Q: What does rev-vdW-DF2//r2SCAN+rVV10 give for the reaction O-H* + MoCl5 → O-MoCl4* + HCl on amorphous Si<sub>2</sub>N<sub>2</sub>O slab bearing NH<sub>2</sub> (1.7 nm⁻²), OH (3.4 nm⁻²) and NH (3.4 nm⁻²) (1.18 nm² supercell) (remark: not checked against measurements; its edge-sharing tetrahedra may be unusually reactive; one patch of a glass that a learned potential made; the slab has a lower form)?
A: The ΔE<sub>rxn</sub> (separated reactants → adsorbed products) is -0.72 eV, the overall reaction energy, separated reactants to separated products is -0.68 eV and the desorption energy E<sub>des</sub> of the gas-phase product is 0.04 eV.

Q: What does rev-vdW-DF2 give for the reaction AlH3Cl* → AlH3* + Cl* on Al/Ir-terminated IrAl(110) (remark: this method puts whole depositions too far uphill; a bond is so stretched that an adsorbate may be little more than its pieces)?
A: The surface reaction energy ΔE, each adsorbate in its own cell is 0.42 eV.

Task: estimate the rev-vdW-DF2 result for the reaction of adsorbed RuCl2(CO)3 with adsorbed AlH3 to form adsorbed RuCl(CO)3 and AlH3Cl on Ru(0001) (remark: this method puts whole depositions too far uphill).
Answer: surface reaction energy ΔE, each adsorbate in its own cell -1.21 eV

Task: estimate the r2SCAN+rVV10 result for the reaction O-H* + AsH3 → O-AsH2* + H2 on amorphous Al2O3 with 7.2 OH per nm² (1.11 nm² cell) (remark: not checked against measurements; a product has no bond to the surface, and might desorb; includes a surface proton's move; one patch of a glass that a learned potential made; the slab has a lower form).
Answer: ΔE<sub>rxn</sub> (separated reactants → adsorbed products) 0.42 eV, overall reaction energy, separated reactants to separated products 0.54 eV, reaction energy from the separated reactants to the separated products, with the surface annealed 0.22 eV and desorption energy E<sub>des</sub> of the gas-phase product 0.12 eV